DFT results

r²SCAN run on α-CuAlCl₄ finished: average on-site force constant of Cu = 43 N/m, average on-site force constant of Al = 255 N/m, average on-site force constant of Cl = 101 N/m
r²SCAN run on Al₂GeO₄ [Ama2] (remark: without LO-TO splitting) finished: ω_max(Γ) = 1022 cm⁻¹
r²SCAN run on SrF₂ [P6̄2m] finished: u_rms of Sr along c at 298 K = 0.090 Å, rms vibrational amplitude of strontium in a direction perpendicular to c at 298 K = 0.085 Å, u_rms of F along c at 298 K = 0.106 Å, rms vibrational amplitude of fluorine in a direction perpendicular to c at 298 K = 0.107 Å
r²SCAN+U run on Ba₂Cu₂NiF₁₂ [P1̄] finished: vibrational Helmholtz free energy at 50 K = 48 meV per atom, vibrational Helmholtz free energy at 100 K = 46 meV per atom, vibrational Helmholtz free energy at 200 K = 33 meV per atom, vibrational Helmholtz free energy at 298 K = 11 meV per atom, vibrational Helmholtz free energy at 600 K = -96 meV per atom, vibrational Helmholtz free energy at 1000 K = -295 meV per atom